Computed values

When HfNiGe2 [Pmn21] (+2.4% uniaxial strain along [001]) is calculated with DFT (PBEsol), the longest distance from Hf to its first shell of neighbours is 3.096 Å and the mean transverse strain is -0.577 %.